Simulation summary

compound; space group; functional; remark; E_f [eV per atom]
O6 Ru1 Sr2 Ti1; P4/mmm; MS2; doubtful: it includes the strain energy of another functional's geometry; -2.68
N7 Sc4 Y3; R3m; r²SCAN; -; -2.04